Calculated properties

| compound | symmetry | system | method | energy relative to the unstrained cell [meV/atom] | mean in-plane stress, positive in tension [GPa] |
|---|---|---|---|---|---|
| InGa2P3 | I-4m2 | -1.5% biaxial strain in the (001) plane | r2SCAN meta-GGA | 4.142 | -2.010 |
| Li₂AgBiBr₆ | No. 146 | +3% biaxial strain in the (0001) plane, other dimensions held | DFT-LDA | 8.808 | 1.755 |